Compound & System & Theory & Remark & Result \\
\hline
interstitial H in amorphous In-Zn oxide (In:Zn = 1:3) & 153-atom sample no. 2, Fermi level at the conduction band minimum, against ½H2 & hybrid DFT (HSE06) & a learned potential made the glass; the activation energy is too high, to judge by measurements & formation energy of the most stable site plus percolation barrier for migration, charge +1 0.09 eV \\
α-aluminum oxide & phosphorus substitutional on oxygen, N$_{defect}$ = 1e20 cm^-3, charge state -1, free-carrier scattering omitted & r2SCAN + T-matrix and Boltzmann transport & this method missed its lab check on dopants that give free carriers & average phonon-defect scattering rate at 2 THz due to the mass difference only 0.022 ns⁻¹; average phonon-defect scattering rate at 3 THz due to the mass difference only 0.12 ns⁻¹; average phonon-defect scattering rate at 4 THz due to the mass difference only 0.41 ns⁻¹; average phonon-defect scattering rate at 6 THz due to the mass difference only 3.1 ns⁻¹; average phonon-defect scattering rate at 8 THz due to the mass difference only 11 ns⁻¹; average phonon-defect scattering rate at 12 THz due to the mass difference only 26 ns⁻¹ \\
amorphous SiO$_2$ surface with an OH density of 4.1 nm⁻² & reaction O-[C4H12NSi]* + Ru(EtCp)2 → O-Ru(EtCp)* + [C4H12NSi]EtCp (Ru(EtCp)2 = bis(ethylcyclopentadienyl)ruthenium) at a full inhibitor layer of bis(dimethylamino)dimethylsilane (bound by SiMe2(NMe2)2 + H* → SiC4H12N* + C2H7N; 2.1 per nm²), less one molecule per cell,, 1.45 nm² supercell & rev-vdW-DF2//r2SCAN+rVV10 & not checked against measurements; a higher saddle may lie on the way; an unconfirmed saddle; one patch of a glass that a learned potential made; the reference layer relaxed to a lower form; the slab has a lower form & transition-state energy referenced to the reactants at infinite separation 3.01 eV; E$_{TS}$ − E$_{IS}$, with the adsorbed state as initial state (IS) 3.88 eV \\
Bi interstitial in a-Al$_2$O$_3$ & q = +1, E$_F$ = E$_g$/2 above the VBM, average of the lowest-energy sites of all cells & PBEsol on r2SCAN geometries & not checked against measurements; a learned potential made the glass & solution energy relative to bulk Bi 2.52 eV; solution energy relative to a free bismuth atom -0.38 eV \\
the reaction cyclo[SiSiSi]* → SiSiSi* on Ru(10-15) & - & optB88-vdW//rev-vdW-DF2 & the same calculation in rev-vdW-DF2 missed its lab check; an adsorbate's atoms are at most weakly bonded to each other & activation energy from the adsorbed reactant 0.89 eV \\
amorphous InGaZnO4 & O atom (neighbours Ga at 1.93 Å (which has 5 O), Zn at 1.93 Å (5 O), Zn at 1.96 Å (3 O), In at 2.54 Å (6 O); 2.88 Å from the defect) at interstitial H (charge -1; as H on metal; nearest metals Zn at 1.6 Å, Zn at 1.7 Å, In at 3.2 Å, In at 3.2 Å and Ga at 3.3 Å) & LAK ΔSCF on r2SCAN geometries & not checked against measurements; a learned potential made the glass; usually not the lowest form at this charge; without the cell's charged background, about 0.2 eV higher per unit of positive charge & oxygen 1s core-level binding energy minus its mean value in the film without defects -0.34 eV \\
bridged organosilica glass (SiCOH) with 25% CH$_2$ and 75% O bridges (simulated as Si$_{32}$C$_{16}$O$_{48}$H$_{32}$) & one He atom & rev-vdW-DF2 on r2SCAN+rVV10 geometries & not checked against measurements; the glass is a bond-switching model & gas permeation barrier, taken as the maximum insertion energy along the easiest path through the glass with respect to the free gas (median of 5 supercells) 0.23 eV; overall diffusion barrier along the optimal minimum-energy path (MEP) through the glass, referenced to the lowest-energy site (5-cell median) 0.27 eV \\
N on O's site in amorphous In-Ga-Zn oxide (In:Ga:Zn = 2:1:3) & at an O site originally bonded to Zn at 1.94 Å, Zn at 1.97 Å, In at 2.12 Å, In at 2.27 Å, Fermi level at the conduction band minimum, against ½N2 and ½O2 & HISS & a learned potential made the glass; not checked against measurements, and a related check on crystals missed; one site in one model & energy of formation for charge state +1 6.25 eV; energy of formation for charge state -1 3.89 eV \\
dipolar dissociation (DD) channel e⁻ + RuH$_2$(PF$_3$)$_3$ → H⁻ + [RuH(PF$_3$)$_3$]⁺ + e⁻ (gas phase) & - & r2SCAN-D4//ωB97X-D3(BJ) & not checked against measurements & thermodynamic threshold energy at 0 K 9.58 eV \\
gas-phase dissociative electron attachment e⁻ + Mo(NtBu)(NH2)2 → Mo(NtBu)(NH2) + NH2⁻ & - & PBE0-D3(BJ)//ωB97X-D3(BJ) & not checked against measurements; a ground state's spin is unsure & thermodynamic threshold energy at 0 K 2.67 eV \\
bare RuAl(110) surface & F atom (bonded to Al of the surface; one of 2 alike) of reacted ClF3 (split into Cl (on Al and Ru), F (on Al and Ru) and 2 × F (on Al)), adsorbate coverage of 1.00 per nm² & RPBE ΔSCF on r2SCAN+rVV10 geometries & not checked against measurements; other products may be lower & core-level shift (CLS) of F 1s, after addition of the surface's pre-adsorption work function, with respect to the mean over the distinct F atoms bound to Cl in the free ClF$_3$ molecule -4.35 eV \\
dissociative electron attachment to gas-phase Cr(CO)$_3$ producing Cr(CO)$_2$⁻ and CO & - & PBE0-D3(BJ)//ωB97X-D3(BJ) & not checked against measurements; a ground state's spin is unsure & thermodynamic threshold energy at 0 K 0.51 eV \\